Calculated properties

At the r2SCAN level, ordered Zr0.5Ti0.5Mn2 (space group #186) shows a formation energy per atom of -0.14 eV/atom.
At the r²SCAN+U+rVV10 level, YCu3ScTc3O12 (space group #148) shows a formation energy per atom of -2.02 eV/atom.
According to r2SCAN, Au2ScRuO6 (space group Cmmm) has a formation energy per atom of -1.23 eV/atom.
According to r2SCAN, Fe5B2S (space group #140) has a formation energy per atom of -0.15 eV/atom.
At the r²SCAN+rVV10 level, Ge2SiP4 (space group #55) shows a formation energy per atom of -0.06 eV/atom.
At the vdW-DF3-opt2 level, MgAl2Sb2Se4 (space group P-3m1) shows a formation energy per atom of -0.73 eV/atom.
According to r2SCAN, InRhVO6 (space group #63) has a formation energy per atom of -1.76 eV/atom.
According to r2SCAN, Mo3Ag2Si5 (space group #129) has a formation energy per atom of -0.33 eV/atom.
At the r²SCAN+U level, Be4MnO5 (space group #4) shows a formation energy per atom of -2.74 eV/atom.
At the r²SCAN+rVV10 level, Mg2Ga2PN5 (space group Pca21) shows a formation energy per atom of -0.95 eV/atom.
According to r2SCAN, magnesium scandium sulfide (space group #12) has a formation energy per atom of -1.97 eV/atom.
At the r2SCAN level, La2SiO4 (space group #166) shows a formation energy per atom of -3.05 eV/atom.
According to r2SCAN, Co15Ni2Pd (space group #162) has a formation energy per atom of 0.04 eV/atom.
According to r²SCAN+rVV10, PbZnO2(OH)2 (space group #14) has a formation energy per atom of -1.23 eV/atom.
According to r2SCAN, MgB12H9 (space group #12) has a formation energy per atom of -0.27 eV/atom.
According to r2SCAN, Ag2Nb2S5 (space group #62) has a formation energy per atom of -0.85 eV/atom.
At the r²SCAN+U+rVV10 level, Cu2CoSbO5 (space group #12) shows a formation energy per atom of -1.15 eV/atom.
According to HSE06, SrHgTa2O7 (space group Imma) has a formation energy per atom of -2.62 eV/atom.
At the r²SCAN+rVV10 level, AgMg2AlSe4 (space group #121) shows a formation energy per atom of -1.08 eV/atom.
At the r²SCAN+rVV10 level, Mo5O14F2 (space group #8) shows a formation energy per atom of -2.15 eV/atom.
At the r2SCAN level, TiTaB4 (space group #191) shows a formation energy per atom of -0.93 eV/atom.
At the r²SCAN+rVV10 level, SnGeS3 (space group #11) shows a formation energy per atom of -0.42 eV/atom.
At the r2SCAN level, lithium chloride (space group #194) shows a formation energy per atom of -2.05 eV/atom. When LiCl (Fm-3m) is measured, the formation enthalpy is -405.7 kJ/mol (298 K).
According to r²SCAN+U, Mo3O5 (space group #14) has a formation energy per atom of -1.93 eV/atom.
According to r2SCAN, BaSiAs2S6 (space group #14) has a formation energy per atom of -0.78 eV/atom.
At the r²SCAN+rVV10 level, Zn3TeSe2O4 (space group #1) shows a formation energy per atom of -1.12 eV/atom.
According to r²SCAN+rVV10, Ag5SbPON (space group P-1) has a formation energy per atom of -0.37 eV/atom.
At the PBEsol level, YNb3C3 (space group #8) shows a formation energy per atom of -0.58 eV/atom.
According to r2SCAN, K3CS3Cl (space group R-3c) has a formation energy per atom of -1.08 eV/atom.
At the r²SCAN+U level, ScAlZrO5 (space group #55) (ISPIN = 1) shows a formation energy per atom of -3.65 eV/atom.
According to r2SCAN, LaVAs2 (space group #129) has a formation energy per atom of -1.07 eV/atom.
According to r2SCAN, Be2SiON2 (space group P63mc) has a formation energy per atom of -1.76 eV/atom.